Calculated properties

* Rh(EtCp)(chd)/purge/O$_3$/purge/H$_2$/purge sequence for thermal ALD of Rh on Rh(211), doses: 10 Pa for 2 s then 100 Pa for 10 s then 100 Pa for 10 s, with 5 s purges, chd: 1,3-cyclohexadiene: a mean-field microkinetic model on r2SCAN+rVV10//rev-vdW-DF2 (worse than guessing on published processes) (remark: this model missed its lab check; every site acts as a step edge in the model; the precursor already loosens a ligand as it lands; the model has no sink for the precursor's carbon, so any that stays limits growth; saturation is unsure, as dense layers rebuild the surface; the slab's lower magnetic state isn't used; self-limited growth) net per-cycle Rh growth at 200 °C 2.8 atoms/nm², net per-cycle Rh growth at 300 °C 2.2 atoms/nm², net per-cycle Rh growth at 400 °C 1.7 atoms/nm²